Computed values

Pa$_3$Sb$_4$ (I$\bar{4}$3d), +1% uniaxial deformation along [110] | DFT-PBEsol | calculated E$_{gap}$ 0.00 eV
In$_3$GaAl$_2$N$_6$ (Cm), -2% uniaxial deformation along [100] | HSE06@PBE | calculated E$_{gap}$ 1.78 eV
hexagonal GeSb4Te7 (P-3m1), -1.6% biaxial strain in the (0001) plane | DFT-PBE | calculated E$_{gap}$ 0.21 eV [lab value: GeSb4Te7 (amorphous): optical gap = 0.5 eV (film, optical transmission)]
ReMo<sub>2</sub>S<sub>3</sub>Se<sub>3</sub>, two-dimensional (2D) nanosheet, +1.5% equibiaxial in-plane strain | DFT-PBEsol | calculated E$_{gap}$ 0.00 eV